Calculated properties

formula, system, theory, result
"post-reactive complex for Ta(CH3)3Br2 + Al(CH3)3 → Ta(CH3)4Br + Al(CH3)2Br (ligand exchange, gas phase)", singlet, ωB97X-D3(BJ), length of the Ta–Br bond that is cleaved in the reaction 2.75 angstrom; tantalum-bromine bond order from Mayer analysis for the bond that the reaction breaks 0.50; length of the Al–C bond that is cleaved in the reaction 3.87 angstrom; aluminum-carbon bond order from Mayer analysis for the bond that the reaction breaks 0.00; tantalum–carbon distance for the bond that the reaction forms 2.17 angstrom; MBO of the Ta–C bond that forms in the reaction 1.14
transition state for the gas-phase protolysis reaction TaHBr4 + H2 → TaH2Br3 + HBr, singlet path, ωB97X-D3(BJ), Ta···Br separation in the bond undergoing cleavage 2.91 angstrom; order of the breaking tantalum-bromine bond from Mayer analysis 0.39; d(H–H) of the breaking bond 1.48 angstrom; Mayer bond order of the breaking H-H bond 0.07; length of the developing tantalum–hydrogen bond 1.78 angstrom; Mayer bond order between the bond-forming Ta and H atoms 0.84